CCSD(T)//ωB97X-D3(BJ) predicts that gas-phase silyl group transfer between TiI₄ and SiH₂Cl₂ producing Ti(SiHCl₂)I₃ and HI (remark: not checked against measurements; its basis overbinds saddles with such heavy atoms, so the barrier is probably too low) has an activation enthalpy at 298 K (from separated reactants, singlet path) of 197.4 kJ/mol. PBE0-D3(BJ)//ωB97X-D3(BJ) predicts that the homogeneous gas reaction in which SiF₄ and Si₂H₆ swap ligands to yield SiHF₃ and SiH₃SiH₂F (remark: not checked against measurements) has an activation enthalpy at 298 K (from separated reactants, singlet path) of 162.7 kJ/mol. ωB97M-V//PBE0-D3(BJ) gives the gas-phase reaction Cd(OMe)2 → CdH(OMe) + HCHO (remark: not checked against measurements) an activation enthalpy at 298 K (one step) of 144.3 kJ/mol, a Gibbs energy of activation at 298 K and 1 bar (one step) of 147 kJ/mol, a Gibbs energy of activation at 500 K and 1 bar (one step) of 148 kJ/mol and a Gibbs energy of activation at 700 K and 1 bar (one step) of 150 kJ/mol. PBE0-D3(BJ) gives the gas-phase reaction AuMe3(PMe3) + HF → AuMe2F(PMe3) + CH4 (remark: not checked against measurements; the barrier from the reactants' complex may be much higher) an activation enthalpy at 298 K (one step, from separated reactants) of 57.4 kJ/mol and an activation entropy at 298 K and 1 bar (one step, from separated reactants) of -140 J/(mol K). PBE0-D3(BJ) gives the gas-phase reaction GaCl2(NHEt) → GaCl2(NH2) + C2H4 (remark: not checked against measurements) an activation enthalpy at 298 K (one step) of 289.6 kJ/mol and an activation entropy at 298 K and 1 bar (one step) of 0 J/(mol K). PW6B95-D3(BJ)//ωB97X-D3(BJ) gives the gas-phase protolysis Co(CH2CHCH2)(CO)3 + N2H4 → Co(NH2NH)(CO)3 + CH3CHCH2 (remark: the same calculation in ωB97M-V missed its lab check on activation energies) an activation enthalpy at 298 K (from separated reactants, singlet path) of 95.2 kJ/mol. r2SCAN-D4//ωB97X-D3(BJ) gives the homogeneous gas reaction SiH(CH₃)₃ + H → Si(CH₃)₃ + H₂ (abstraction by H) (remark: the same calculation in ωB97M-V missed its lab check on activation energies; a lower saddle may exist) an activation enthalpy at 298 K (from separated reactants, doublet path) of -15.8 kJ/mol. ωB97M(2)//PBE0-D3(BJ) gives the gas-phase reaction Ru(EtCp)(dmpd) + H2 → Ru(dmpd)H + EtCpH (dmpd: 2,4-dimethylpentadienyl) (remark: not checked against measurements; the saddle lies below the separated products; oxidative addition wasn't searched) an activation enthalpy at 298 K (one step, from separated reactants) of 204.3 kJ/mol. ωB97M(2)//PBE0-D3(BJ) predicts that the gas-phase reaction Sc(NEtMe)3 → ScH(NEtMe)2 + MeN=CHMe (remark: not checked against measurements; the saddle lies below the separated products) has an activation enthalpy at 298 K (one step) of 91.0 kJ/mol. PBE0-D3(BJ) gives the gas-phase reaction Al(N(CH3)2)2(MeCp) → Al(cyclo[C(CH2)CHCHCHCH])(N(CH3)2) + HN(CH3)2 (remark: the same calculation in ωB97M-V missed its lab check on main-group barriers; the saddle lies below the separated products) an activation enthalpy at 298 K (one step) of 127.2 kJ/mol and an activation entropy at 298 K and 1 bar (one step) of -31 J/(mol K). ωB97M-V//PBE0-D3(BJ) gives the gas-phase reaction Hf(NMe2)3(NiPr2) → Hf(NHiPr)(NMe2)3 + propene (remark: not checked against measurements) an activation enthalpy at 298 K (one step) of 281.1 kJ/mol, a Gibbs energy of activation at 298 K and 1 bar (one step) of 284 kJ/mol, a Gibbs energy of activation at 500 K and 1 bar (one step) of 285 kJ/mol and a Gibbs energy of activation at 700 K and 1 bar (one step) of 287 kJ/mol. ωB97M-V//ωB97X-D3(BJ) gives the gas-phase abstraction Ir(acac)(CO)2 + CH3 → Ir(CH3C(O)CHC(CH2)O)(CO)2 + CH4 (acac: acetylacetonate) (remark: this method missed its lab check on activation energies) an activation enthalpy at 298 K (from separated reactants, doublet path) of 39.1 kJ/mol. r2SCAN-D4//PBE0-D3(BJ) predicts that the gas-phase reaction La(NEt2)3 → LaH(NEt2)2 + EtN=CHMe (remark: not checked against measurements; the saddle lies below the separated products) has an activation enthalpy at 298 K (one step) of 93.6 kJ/mol. CCSD(T)//PBE0-D3(BJ) gives the gas-phase reaction MoOCl3 + NH3 → MoOCl2(NH2) + HCl (remark: not checked against measurements; the barrier from the reactants' complex may be much higher) an activation enthalpy at 298 K (one step, from separated reactants) of 32.8 kJ/mol. PBE0-D3(BJ)//ωB97X-D3(BJ) gives the gas-phase reaction MoOF4 + SiH3NHSiH3 → Mo(N(SiH3)2)(OH)F4 (second reactant: a molecular model of an imide bridge; surface modeled: silicon nitride) (remark: not checked against measurements) an activation enthalpy at 298 K (from separated reactants, singlet path) of 137.2 kJ/mol. PBE0-D3(BJ) predicts that the gas-phase reaction Ga(NMe2)3 + HF → GaF(NMe2)2 + HNMe2 (remark: not checked against measurements; the reactants first form a complex; the barrier from the reactants' complex may be much higher) has an activation enthalpy at 298 K (one step, from separated reactants) of -47.6 kJ/mol and an activation entropy at 298 K and 1 bar (one step, from separated reactants) of -138 J/(mol K). ωB97M-V//ωB97X-D3(BJ) gives the bimolecular gas-phase abstraction step CH₃ + MoO₂Cl₂ → CH₃Cl + MoO₂Cl (remark: this method missed its lab check on activation energies) an activation enthalpy at 298 K (from separated reactants, doublet path) of 60.9 kJ/mol. PBE0-D3(BJ) gives the gas-phase reaction Al(NHMe)3 → AlH(NHMe)2 + HN=CH2 (remark: not checked against measurements; the saddle lies below the separated products) an activation enthalpy at 298 K (one step) of 185.0 kJ/mol and an activation entropy at 298 K and 1 bar (one step) of -6 J/(mol K). PBE0-D3(BJ)//ωB97X-D3(BJ) gives gas-phase silyl group transfer between CuCl and SiHCl₃ producing Cu(SiCl₃) and HCl (remark: not checked against measurements) an activation enthalpy at 298 K (from separated reactants, singlet path) of 76.2 kJ/mol. PBE0-D3(BJ) gives the gas-phase reaction SiH2Me2 + HF → SiH2MeF + CH4 (remark: not checked against measurements; the barrier from the reactants' complex may be much higher) an activation enthalpy at 298 K (one step, from separated reactants) of 134.3 kJ/mol and an activation entropy at 298 K and 1 bar (one step, from separated reactants) of -134 J/(mol K). r2SCAN-D4//PBE0-D3(BJ) predicts that the gas-phase reaction Cd(NEt2)2 → CdH(NEt2) + EtN=CHMe (remark: not checked against measurements) has an activation enthalpy at 298 K (one step) of 161.5 kJ/mol. PBE0-D3(BJ)//ωB97X-D3(BJ) predicts that the gas-phase oxidative addition CoCp(CO) + CH3CH2I → Co(C2H5)CpI(CO) (remark: the same calculation in ωB97M-V missed its lab check on activation energies; spin-contaminated; backside and radical paths weren't searched) has an activation enthalpy at 298 K (from separated reactants, singlet path) of 73.3 kJ/mol. r2SCAN-D4//ωB97X-D3(BJ) gives the gas-phase reaction SiCl3(CH2CH2CH3) + Si(OH)(NH2)3 → Si(NH2)3(OSiCl2(CH2CH2CH3)) + HCl (second reactant: a molecular model of a silanol on nitride; surface modeled: silicon nitride) (remark: not checked against measurements; part of the path wasn't followed, so the barrier may be higher) an activation enthalpy at 298 K (from separated reactants, singlet path) of 34.1 kJ/mol. r2SCAN-D4//PBE0-D3(BJ) predicts that the gas-phase reaction Hf(NiPr2)(OMe)3 → HfH(OMe)3 + iPrN=CMe2 (remark: not checked against measurements; the saddle lies below the separated products) has an activation enthalpy at 298 K (one step) of 152.1 kJ/mol.